[r²SCAN+rVV10] bare (100) face of TiN, surface N atom (bonded to 5 Ti, and to Hf of the adsorbate; 0.1 Å above the adsorbate-free surface's top heavy atom) beside the adsorbed product of the step HfCp(NMe2)3 → Hf(C5H5)(NMe2)2* + NMe2*, coverage 0.86 × 10¹⁴ cm⁻² (remark: the program warned about the relaxation's electronic state; the product may have lower forms): shortest bond length N-Ti = 2.13 Å, longest bond length N-Ti = 2.21 Å, bond length N-Hf (to the adsorbate) = 2.10 Å